Simulation summary

compound; space group; system; method; remark; result
tetragonal Ag2CuZr; I4/mmm; -; BEEF-vdW; -; lowest q = 0 optical phonon frequency ν_opt (minus sign if imaginary) 110.5 cm⁻¹
cubic RuY; Pm-3m; -; HSEsol+SOC; -; V/N 19 Å3/atom
tetragonal Ag2Cs2SeTe; P4mm; -; LDA; -; harmonic mean of the directional hole effective masses 0.480 m₀
rhombohedral SnSi7; R3; same cell size and shape as GeSi7; PBEsol; -; DOS within ~0.2 eV of E_F 0.155 states/eV per atom
rhombohedral MgLi2C2O6; R-3m; -; PBEsol; -; E_f -1.9 eV/atom
tetragonal Ga5P2Sb3; I-4m2; -; r2SCAN+D4; doubtful: it includes the strain energy of another functional's geometry; E_f -0.3 eV/atom
monoclinic SbB3O6; C2; -; LDA; -; V/N 10 Å3/atom
rhombohedral GaIn3P2Sb2; R3m; +2.4% biaxial strain parallel to (0001); r2SCAN; without LO-TO splitting; highest optical phonon frequency at Γ 335 cm⁻¹
Hf2C; P42/mnm; -; SCAN; -; DOS within ~0.2 eV of E_F 0.537 states/eV per atom
orthorhombic NiCoZrHf; Amm2; +2% biaxial strain parallel to (001); PBEsol; without LO-TO splitting; highest optical phonon frequency at Γ 218 cm⁻¹
orthorhombic AuMgCsTe2; Cmme; -; PET-OMat-S (machine-learned potential); -; E_f -0.8 eV/atom
tetragonal Sn3NiBa; I4mm; +1% biaxial strain parallel to (001); r2SCAN; without LO-TO splitting; highest optical phonon frequency at Γ 189 cm⁻¹
trigonal Sr2BaS3; P-3m1; -; LDA; -; V/N 27 Å3/atom
orthorhombic InPdTi; Cmcm; same cell size and shape as HfPdIn; PBEsol; -; net magnetic moment μ 0.0 μB/atom
Ba3Sr3O2Se4; C2; -; MACE-MPA-0+D3(BJ) (machine-learned potential); -; lowest q = 0 optical phonon frequency ν_opt (minus sign if imaginary) -85.57 cm⁻¹
cubic GaAuHf; F-43m; -; HSE06; -; V/N 20 Å3/atom